Calculated properties

aqueous [ZnI(H2O)5]⁺, octahedral, singlet
functional: B3LYP-D4/C-PCM with no outer waters
Zn–I bond length: 2.703 Å
minimum Zn–O(H2O) bond distance: 2.157 Å
maximum Zn–O(water) bond length: 2.172 Å

free pair of neutral strontium and platinum atoms, lowest state found, V(r)/(Z_1Z_2e²/4πε_0r)
functional: scalar-relativistic r2SCAN
remark: not checked against measurements
screening function χ at an internuclear separation of 0.35 Å: 0.0823
screening function χ at an internuclear separation of 0.4 Å: 0.0648
screening function χ at an internuclear separation of 0.45 Å: 0.0513
screening function χ at an internuclear separation of 0.5 Å: 0.0404
screening function χ at an internuclear separation of 0.6 Å: 0.0259
screening function χ at an internuclear separation of 0.7 Å: 0.0175

electron-attachment-induced fragmentation of vapor-phase CrO2I2 into CrO2I⁻ and neutral I
functional: r2SCAN-D4//ωB97X-D3(BJ)
remark: not checked against measurements; the double hybrid and the other functionals disagree
thermochemical onset at 0 K: -1.05 eV

Co at the grain boundary of a Σ7 (321)[-111] symmetric tilt bicrystal of bcc W, substitutional solute on the W site, 1.06 atoms nm⁻²
functional: LDA + Landauer transport
remark: the same calculation in r2SCAN missed its lab check on pure metals' clean boundaries; what a magnetic solute adds depends strongly on the functional; the functionals differ on the solute's moment; may not be converged; its magnetic state is unsure
increase in resistance-area product over the clean boundary: 0.050 fΩ m²
RA: 1.11 fΩ m²
mean electron reflection probability: 51.4 %
Landauer G/A: 0.4627 ×10¹⁵ S/m²

vapor-phase elimination of atomic I from LaCl2I to give LaCl2
functional: B2GP-PLYP-D3(BJ)//ωB97X-D3(BJ)
remark: not checked against measurements; includes a large, rough spin-orbit shift
BDE at 0 K: 3.92 eV

B4 Os1 Y1 (Pbam), r2SCAN-relaxed structure, c < a < b
functional: DFT-HSE06
resistivity–mean free path product for transport along a, constant-λ approximation: 29.0 ×10⁻¹⁶ Ω m²
b-axis ρ₀λ figure of merit in the constant-mean-free-path approximation: 35.1 ×10⁻¹⁶ Ω m²
resistivity–mean free path product for transport along c, constant-λ approximation: 39.7 ×10⁻¹⁶ Ω m²
product of bulk resistivity and electron mean free path ρ0λ (constant λ, conductivity averaged over directions): 34.0 ×10⁻¹⁶ Ω m²

β-Si3N4 (P63/m), P on Si's site next to interstitial H, charge 0, atom: N with 1 P at 1.73 Å and 2 Si at 1.75 Å, 1.7 Å from the defect
functional: r2SCAN ΔSCF
remark: such values missed their lab check
N 1s core-level shift relative to the same site in the perfect crystal: 0.26 eV
N 1s BE shift referenced to the mean over N sites in the pristine host: 0.36 eV
N 1s BE shift due to initial-state effects, relative to the same lattice site in the pristine bulk: 0.49 eV
final-state contribution to the N 1s core-level shift relative to the same site in the perfect crystal: -0.23 eV

bare Cu(100), ordered monolayer of the thiol C10H5F17S (R-SH → RS* + ½ H2, R = 1H,1H,2H,2H-perfluorodecyl), 2.25 molecules per nm², 1 per cell
functional: rev-vdW-DF2
remark: not checked against measurements
work function of the bare surface: 4.81 eV